According to MS2, BaCuAgO2 in C2/c (remark: doubtful: it includes the strain energy of another functional's geometry) has an energy of mixing ΔE_mix (reference states: BaCu₂O₂ and BaAg₂O₂, both in space group I41/amd) of -10.26 meV/atom.
At the HSE06 level, Ba2CuAg3O4 in C2/m (remark: doubtful: it includes the strain energy of another functional's geometry) shows an energy of mixing ΔE_mix (reference states: BaCu₂O₂ and BaAg₂O₂, both in space group I41/amd) of -2.506 meV/atom.